First-principles data

Compound & Symmetry & Theory & Result & observed \\
\hline
LuOF & P2$_{1}$/c, no. 14 & r2SCAN & mass per unit volume 8.736 g cm⁻³; average nearest-neighbor distance ⟨d$_{NN}$⟩ 2.200 Å; cell length a 5.471 Å; lattice parameter b 5.394 Å; c 5.490 Å; angle β between the conventional lattice vectors a and c 99.87 deg & - \\
ZnNiCoSi & F-43m, no. 216 & PBEsol & mass per unit volume 8.027 g cm⁻³; average nearest-neighbor distance ⟨d$_{NN}$⟩ 2.421 Å; cell length a 5.590 Å; mean distance d$_{avg}$ of the 12 nearest atoms from the Si site 2.545 Å & - \\
ZnY$_{2}$Si & Amm2, no. 38 & r2SCAN & mass per unit volume 4.913 g cm⁻³; average nearest-neighbor distance ⟨d$_{NN}$⟩ 2.777 Å; cell length a 4.044 Å; lattice parameter b 4.214 Å; c 10.76 Å; mean distance d$_{avg}$ of the 2 nearest atoms from the Si site 2.539 Å & - \\
cubic AgIn$_{5}$S$_{8}$ & - & r2SCAN & mass per unit volume 4.836 g cm⁻³; average nearest-neighbor distance ⟨d$_{NN}$⟩ 2.529 Å; cell length a 10.88 Å; average bond length from In to its 4 closest atoms 2.590 Å & AgIn5S8 (spinel, Fd-3m): density = 4.85 g/cm³ (directly measured, not X-ray) \\
LaYLuF3Br6 & Cm & r2SCAN+D3(BJ) & mass per unit volume 4.437 g cm⁻³; average nearest-neighbor distance ⟨d$_{NN}$⟩ 2.464 Å; cell length a 6.068 Å; lattice parameter b 12.72 Å; c 9.487 Å; angle β between the conventional lattice vectors a and c 106.3 deg & - \\
PdHf$_{8}$ & I4/mmm, no. 139 & r2SCAN & mass per unit volume 13.30 g cm⁻³; average nearest-neighbor distance ⟨d$_{NN}$⟩ 3.093 Å; cell length a 9.318 Å; c 4.413 Å; mean first-shell distance ⟨R⟩ for the Hf site 3.223 Å & - \\
B2 PdAl & Pm-3m & r2SCAN & mass per unit volume 7.793 g cm⁻³; average nearest-neighbor distance ⟨d$_{NN}$⟩ 2.643 Å; cell length a 3.052 Å; mean distance d$_{avg}$ of the 8 nearest atoms from the Al site 2.643 Å & density = 7.812 g/cm³ (cubic, phase stable above 1128 K, X-ray), a = 3.036 Å (β) \\
AlGa$_{3}$NAs$_{3}$ & Cm, no. 8 & PBEsol & mass per unit volume 5.106 g cm⁻³; average nearest-neighbor distance ⟨d$_{NN}$⟩ 2.189 Å; cell length a 12.56 Å; lattice parameter b 3.815 Å; c 6.561 Å; angle β between the conventional lattice vectors a and c 100.6 deg & - \\
Pb$_{7}$SSe$_{5}$Te & R3m, no. 160 & PBEsol & mass per unit volume 8.301 g cm⁻³; average nearest-neighbor distance ⟨d$_{NN}$⟩ 3.042 Å; cell length a 4.328 Å; c 74.17 Å; mean first-shell distance ⟨R⟩ for the Pb site 3.051 Å & - \\
GaClBr$_{2}$ & P1, no. 1 & r2SCAN+D3(BJ) & mass per unit volume 4.172 g cm⁻³; average nearest-neighbor distance ⟨d$_{NN}$⟩ 2.453 Å; cell length a 6.230 Å; lattice parameter b 6.301 Å; c 6.515 Å; mean distance d$_{avg}$ of the 6 nearest atoms from the Ga site 2.481 Å & - \\
Ga$_{5}$InP$_{6}$ & P31m, no. 157 & r2SCAN & mass per unit volume 4.260 g cm⁻³; average nearest-neighbor distance ⟨d$_{NN}$⟩ 2.373 Å; cell length a 6.747 Å; c 6.418 Å; mean distance d$_{avg}$ of the 4 nearest atoms from the P site 2.394 Å & - \\
ordered Cs$_{1.5}$Rb$_{0.5}$CuP & Pm, no. 6 & r2SCAN & mass per unit volume 4.342 g cm⁻³; average nearest-neighbor distance ⟨d$_{NN}$⟩ 2.892 Å; cell length a 6.317 Å; lattice parameter b 6.244 Å; c 7.005 Å; angle β between the conventional lattice vectors a and c 111.3 deg & - \\